Simulation summary

Q: What does r²SCAN give for an In atom (bonded to 5 O at 2.09 to 2.31 Å) in amorphous InGaZnO4 (defect-free, quenched sample 8) (remark: such values missed their lab check, which had only other elements; a learned potential made the glass)?
A: The quadrupole coupling C_Q of ¹¹⁵In is 438 MHz and the field-gradient asymmetry η is 0.24.